{"compound": "tetragonal P42/nmc Hf₀.₇₅Zr₀.₂₅O₂ with Ga substituting 6.25% of the cation sites and charge-compensating vacancies on 1.56% of the O sites", "system": "stress-free, one quasi-random Hf23Zr7Ga2O63 cell", "method": "r2SCAN+rVV10", "remark": "the tetragonal cell is distorted, and is tetragonal only on average", "average bond length of O [Å]": 2.116}